Computed values

* CuAlTe2 [Pca21]: r²SCAN+rVV10 mean atomic volume 27.9 Å³ per atom
* Ca3Lu2Ge5 [#62]: DFT (r2SCAN) mean atomic volume 23.0 Å³ per atom